Calculated properties

At the the Boltzmann equation for a metal (r2SCAN, scaled by Ziman's formula, with PBEsol's spin-orbit correction) level, HfSi2 (Fddd) (spin-orbit: if heavy) shows an electrical resistivity due to phonon scattering at 77 K in the Ziman approximation, using r2SCAN with any correction for spin-orbit interaction of 1.25 micro-ohm cm.